Calculated properties

Ba2ZnO3 (C2/c, monoclinic), palladium substitutional on zinc (Pd_Zn), 1 out of 4 | RS-DDH+SOC | calculated widest band gap in the vicinity of the Fermi level: 3.462 eV | calculated HOMO-LUMO gap: 3.462 eV
Y6MoSb2 (P-62m, hexagonal), (10-10) facet, 7.0 Å thick layer | r²SCAN | average nearest-neighbour interatomic distance: 3.044 Å | film thickness (nucleus to nucleus): 5.181 Å | separation of the closest pair of atoms: 2.882 Å
V4AuAsN2 (P-6m2), (11-20) surface, 7.5 Å film | HSE06 | DOS near E_F (about ±0.2 eV): 0.443 states/eV per atom
Sr2PbF6 (Immm, orthorhombic) | PBEsol | bulk modulus B_0: 74 GPa
Y4IrAg3 (P4/mmm, tetragonal), (1 1 0) facet, 7.4 Å thick layer | vdW-DF-C09 | vacuum work function: 2.85 eV
AgPd3Au2Sn8 (Pm, monoclinic) | PET-MAD-S 1.6 (machine-learned potential) | volume: 22.5 Å³/atom
Nb4V2Mo3 (P-3m1), (0001) surface, 16.3 Å film | r2SCAN+SOC | surface energy per unit area: 3.02 J/m^2
CoNi2Zn (R-3m), (10-10) surface, 5.8 Å film | HSE06 | magnetic moment: 0.90 Bohr magnetons per atom
Ru6CoCuAl8 (P4/mmm, tetragonal), neutral ruthenium vacancy defect (Vac_Ru) (site 4 of 4), relative to the pure elements, supercell of 32 atoms | PBEsol | energy of formation: 1.15 eV
Rb3RhF6 (P-3m1, trigonal) | PBEsol | volume: 22.0 Å³/atom
Ti2Al5 (P-1, triclinic), neutral interstitial nitrogen atom (N_i), calculated in a cell of 28 atoms | r²SCAN | maximum atomic displacement in the host lattice: 0.116 Å
Ba2AuO2Cl (R-3m, rhombohedral), bromine substitutional on chlorine (Br_Cl), 1 out of 7 | r2SCAN+D3(BJ)-ATM | calculated widest band gap in the vicinity of the Fermi level: 2.613 eV | calculated HOMO-LUMO gap: 2.613 eV
Al3In3P2As3Sb (Pmm2) | PBEsol+D3(BJ) (remark: doubtful: it includes the strain energy of another functional's geometry) | enthalpy of formation: -0.20 eV per atom
GdVO3 (Pnma), (100) surface, 8.4 Å film | rVV10+U+SOC (remark: not the ground state) | largest atomic spin magnetic moment: 6.805 μB | maximum absolute site-resolved orbital moment m_orb: 0.068 μB
tysonite-type BiF3, (0001) facet, 10.7 Å thick layer | r2SCAN+SOC | E_vac − E_CBM: 4.23 eV
HfZrN2 (P321, trigonal) | HSE06 | DOS near E_F (about ±0.4 eV): 0.400 states/eV per atom